DFT results

the second transition state in the aqueous cleavage of the Hf-N bond of HfF3-NHHf(OH)3 (a cluster model of the oxidised surface of a nitride of Hf) by HCl, 3 further explicit waters, etchant at 1 mol/L, its parts already together, a path on which the metal first binds the new group; at this point: Hf-N breaks by ωB97M-V/SMD//B3LYP-D4 => Hf-N Wiberg bond order (bond to the leaving group) 0.06, intrinsic atomic orbital charge on the central Hf 1.81 e, intrinsic atomic orbital charge on the leaving N -0.97 e